According to mBEEF, cubic strontium titanium trioxide (Pm3̄m) (-1.2% equibiaxial strain in (111)) has an energy relative to the unstrained cell of 4.661 meV/atom and a mean in-plane stress, positive in tension of -4.780 GPa.

According to rVV10, triclinic C₄H₄GaI₃N₂ (P1̄) (-2.4% equibiaxial strain in (010)) has an energy relative to the unstrained cell of 2.126 meV/atom and a mean in-plane stress, positive in tension of -0.763 GPa.

At the rigid-ion Morse (force field) level, monoclinic TiSi₃O₈ (P2/m) (+1.5% equibiaxial strain in (001)) shows an energy relative to the unstrained cell of 6.519 meV/atom and a mean in-plane stress, positive in tension of 7.698 GPa.

According to CHGNet 0.3.0 (machine-learned potential), tetragonal V-Rh compound VRh (P4/mmm) (+1.12% shear deformation between [110] and [001]) (remark: doubtful: it relaxed to a cell whose proportions differ from the given one's by over 8%) has an energy relative to the unstrained cell of 0.249 meV/atom and a shear stress of 0.506 GPa.

At the r²SCAN+D3(BJ) level, trigonal TiZr₃S₄Se₄ (P3m1) (+0.5% strain applied along the [11̄00] axis) shows an energy relative to the unstrained cell of 0.196 meV/atom and a uniaxial stress, positive in tension of 0.616 GPa.

At the GGA-PBEsol level, cubic Rb₂LiAsF₆ (Fm3̄m) (-1.2% strain applied along the [001] axis) shows an energy relative to the unstrained cell of 0.219 meV/atom and a uniaxial stress, positive in tension of -0.408 GPa.

At the GGA-PBEsol level, tetragonal CsHBr₂ (I4/mcm) (+0.75% shear deformation between [110] and [001]) shows an energy relative to the unstrained cell of 0.030 meV/atom and a shear stress of 0.041 GPa.

At the rVV10 level, monoclinic C₁₂H₁₆CdN₂S₈ (C2/m) (-0.8% equibiaxial strain in (010)) shows an energy relative to the unstrained cell of 0.153 meV/atom and a mean in-plane stress, positive in tension of -0.228 GPa.